Computed values

| Crystal | Space group | Theory | Remark | Result |
|---|---|---|---|---|
| Y8GeAs3Se4 | R-3m | r2SCAN | - | main component V_zz of the EFG tensor at Ge 0.69 ×10²¹ V/m²; electric field gradient asymmetry η at the germanium nucleus 0.00; size of the Ge NMR quadrupolar coupling C_Q 3.25 MHz; highest Ge NQR frequency 0.542 MHz; main component V_zz of the EFG tensor at As 1.34 ×10²¹ V/m²; electric field gradient asymmetry η at the arsenic nucleus 0.58 |
| ScY3Na4S8 | R-3m | HSE06 | - | calculated band gap with SOC 3.01 eV |
| NiRuZnAl | Pmmm | r2SCAN | metallic, and in good metals electrons carry most of the heat | B/G 1.92; longitudinal speed of sound 6.27 km/s; sound velocity v_T (shear mode) 3.47 km/s; v_m 3.87 km/s; T_Debye 496 K; lower limit of lattice thermal conductivity 1.4 W/m·K |
| Zn4AsPI2 | I-4 | r2SCAN+rVV10 | - | E_f -0.4 eV atom⁻¹ |
| Cu3Si | C2/m | r2SCAN | - | C11 282 GPa; C12 101 GPa; C13 119 GPa; C22 235 GPa; C23 135 GPa; C33 223 GPa |
| IrSi64 | P-43m | r2SCAN | - | D(E_F) 0.12 per eV per atom |
| CrCuO2 | C2/m | r2SCAN+U | - | C46 -4.0 GPa |
| Au2Pt5La4 | P2/m | r2SCAN | - | L* (CIELAB colour) 69; CIE 1976 a* coordinate 1; CIELAB b* -2; C*_ab 3 |
| Zn3FrF9 | P6/mmm | r2SCAN | - | density of states at the Fermi level with spin-orbit coupling 0.37 per eV per atom |
| CaSbF6 | R-3 | r2SCAN | - | E_hull 155 meV/atom; atomization energy per atom 4.25 eV atom⁻¹; calculated density 3.27 g/cm^3; formation energy per atom including spin-orbit coupling -3.004 eV atom⁻¹ |
| In2FeLa | Cmcm | r2SCAN | - | magnetic moment 0.0 μ_B/atom |
| Ra5CmO6 | C2/m | r2SCAN | - | abs(m_s) on Cm (SOC) 6.27 Bohr magnetons |